First-principles data

Compound	Case	Functional	Remark	Result
amorphous Al2O3 with a surface fluorine density of 7.2 nm⁻²	surface Al atom (bonded to F and 4 O, and to Cl of the adsorbate; 1.8 Å below the adsorbate-free surface's top heavy atom) beside intact adsorbed SiMe3Cl, 0.90 nm⁻² coverage	HSE06 ΔSCF on r²SCAN+rVV10 geometries	its lab check passed, but had no case like this; one small patch, and a learned potential made the glass; the surface is metastable, as it has a lower form; its calibration, in a metal, may not carry over	core-level Al 2p3/2 binding energy (from the vacuum level of the adsorbate-free surface, calibrated to one measured line) 81.87 eV
clean NiAl(110) surface	surface Al atom (bonded to 6 Ni and 4 Al, and to W of the adsorbate; 0.1 Å above the adsorbate-free surface's top heavy atom) beside reacted W(CO)6 (split into C5O5W (on Al and Ni) and CO (on Ni)), 1.08 nm⁻² coverage	PBEsol ΔSCF on r²SCAN+rVV10 geometries	its lab check passed, but had no case like this; its calibration, in a metal, may not carry over; other products may be lower	core-level Al 2p3/2 binding energy (from the Fermi level, calibrated to one measured line) 72.46 eV
adsorbate-free Al(111)	surface Al atom (bonded to 6 Al, and to Cl of the adsorbate; 0.4 Å above the adsorbate-free surface's top heavy atom) beside adsorbed atomic Cl, 0.91 nm⁻² coverage	PBEsol ΔSCF on r²SCAN+rVV10 geometries	its lab check passed, but had no case like this	core-level Al 2p3/2 binding energy (from the Fermi level, calibrated to one measured line) 73.02 eV; core-level Al 2p3/2 binding-energy shift (relative to the substrate's own line) 0.38 eV
clean RuAl(110) surface	surface Al atom (bonded to 6 Ru and 3 Al, and to Ti of the adsorbate; 0.1 Å below the adsorbate-free surface's top heavy atom; one of 2 alike) beside reacted TiBr4 (split into Br3Ti (on Al and Ru) and Br (on Ru)), 1.00 nm⁻² coverage	RPBE ΔSCF on r²SCAN+rVV10 geometries	its lab check passed, but had no case like this; its calibration, in a metal, may not carry over; other products may be lower	core-level Al 2p3/2 binding energy (from the Fermi level, calibrated to one measured line) 71.96 eV
α-cristobalite SiO2(101) surface with 4.9 single silanol groups per nm²	Al atom (in C6H19AlN3; bonded to 3 N, and to O of the surface) of reacted Al(NMe2)3 (turned into C6H19AlN3 (with H from the slab, on O)), 0.61 nm⁻² coverage	HSE06 ΔSCF on r²SCAN+rVV10 geometries	its lab check passed, but had no case like this; its calibration, in a metal, may not carry over; other products may be lower	core-level Al 2p3/2 binding energy (from the vacuum level of the adsorbate-free surface, calibrated to one measured line) 79.02 eV
AlN(10-10) with one NH2 on each surface Al atom and one H on each surface N atom	Al atom (in C4H10Al; bonded to 2 C, and to 2 N of the surface) of the adsorbed product of the step N-H* + AlEt3 → N-AlEt2* + C2H6, 1.08 nm⁻² coverage	HSE06 ΔSCF on r²SCAN+rVV10 geometries	its lab check passed, but had no case like this; its calibration, in a metal, may not carry over; the product may have lower forms	core-level Al 2p3/2 binding energy (from the vacuum level of the adsorbate-free surface, calibrated to one measured line) 77.02 eV